DFT results

## CaMg2Bi2 (P-3m1), (20-21) surface
r²SCAN results
surface energy per unit area: 0.54 J/m²

## AgMg2AlTe4 (I-42m), (101) surface
r²SCAN results
surface energy per unit area: 0.40 J/m²

## B20 osmium monosilicide(201) surface
r²SCAN results
surface energy per unit area: 2.52 J/m²

## HgTl6(21-31) surface (R-3, no. 148)
r²SCAN results
surface energy per unit area: 0.31 J/m²

## Sc3HfSi8(112) surface (Pmm2, no. 25)
r²SCAN results
surface energy per unit area: 1.47 J/m²

## stannite-type Cu2CdGeTe4(102) surface
r²SCAN+rVV10 results
surface energy per unit area: 0.50 J/m²

## Ba2CrTaO6 (P63/mmc), (11-20) surface
r²SCAN+U results
surface energy per unit area: 1.30 J/m²

## CIF3 (Cmce), (203) surface
r²SCAN+rVV10 results
surface energy per unit area: 0.10 J/m²

## Ag5Au5Zn2(311) surface (C2/m, no. 12)
r²SCAN results
surface energy per unit area: 0.90 J/m²

## ScHfSb(001) surface (P4/nmm, no. 129)
r²SCAN results
surface energy per unit area: 0.81 J/m²

## V3Au2(001) surface (I4/mmm, no. 139)
r²SCAN results
surface energy per unit area: 1.20 J/m²

## Ga3AlSb4(210) surface (P-43m, no. 215)
r²SCAN+rVV10 results
surface energy per unit area: 0.86 J/m²

## Mn3Pd7(31-1) surface (C2/m, no. 12)
r²SCAN results
surface energy per unit area: 1.76 J/m²

## Y4Pd3Al16 (P4/mmm), (110) surface
GGA-PBEsol results
surface energy per unit area: 1.43 J/m²

## lead(IV) sulfide(311) surface (Fd-3m, no. 227)
r²SCAN results
surface energy per unit area: 0.06 J/m²

## ThPtAl(10-10) surface (P-62m, no. 189)
r²SCAN results
surface energy per unit area: 1.57 J/m²

## PbAl2S4(023) surface (Cccm, no. 66)
r²SCAN+rVV10 results
surface energy per unit area: 0.44 J/m²

## SrVO2(PO4) (P2_1/c, no. 14), (100)-oriented surface
r²SCAN results
surface energy per unit area: 0.63 J/m²

## BeCdSi2As4(103) surface (I-4, no. 82)
r²SCAN results
remark: may be polar
surface energy per unit area: 0.81 J/m²

## Ba10Sb4O3(110) surface (I4/mmm, no. 139)
r²SCAN results
surface energy per unit area: 0.41 J/m²

## CaMnSnO4(010) surface (Pmc2_1, no. 26)
r²SCAN+U results
surface energy per unit area: 1.14 J/m²

## W5N6(10-12) surface (P6_3/mcm, no. 193)
r²SCAN results
surface energy per unit area: 2.80 J/m²

## Ca2Au3Ga2 (Cmcm), (112) surface
r²SCAN results
surface energy per unit area: 0.75 J/m²

## coloradoite (mercury telluride), (100)-oriented surface
r²SCAN+rVV10 results
surface energy per unit area: 0.24 J/m²

## Hf2CuAl3(01-12) surface (R-3m, no. 166)
r²SCAN+rVV10 results
surface energy per unit area: 2.31 J/m²

## Tm2CdIn5(111) surface (P4/mmm, no. 123)
r²SCAN results
surface energy per unit area: 0.93 J/m²

## YNb2Al4(101) surface (I4/mmm, no. 139)
r²SCAN results
surface energy per unit area: 1.85 J/m²

## Sc2AlSi2(100) surface (P4/mbm, no. 127)
r²SCAN results
surface energy per unit area: 1.40 J/m²

## Na3CuTe2(012) surface (Pnma, no. 62)
r²SCAN+rVV10 results
surface energy per unit area: 0.44 J/m²

## Nb3Ir (Pm-3n), (100) surface
r²SCAN results
surface energy per unit area: 2.76 J/m²

## Hf3ZrN(20-1) surface (Pm, no. 6)
r²SCAN results
surface energy per unit area: 2.17 J/m²

## FeGe3 (P-1), (001) surface
r²SCAN results
surface energy per unit area: 0.67 J/m²